Calculated properties

Within HSE06, a slab cut parallel to the (110) plane of ScIrGa2 (≈8-Å-thick layer with the outermost Sc substituted by Mg, indices in the ordered crystal's lattice basis) is found to have a work function Φ of 3.8 eV.

Within SG4, tetragonal MgLaCuGa2(100) [I-4m2] (slab thickness = 4.3 Å) is found to have a work function Φ of 3.2 eV.

The (010) surface of MgCdTe2 [C2/m] (10.5 Å film) was studied in MS-B86bl, where its work function Φ equals 4.7 eV.

The (110) surface of Ti2Pt2GaSb [I-42d] (6.4 Å film) was studied in TASK, where its work function Φ equals 3.8 eV.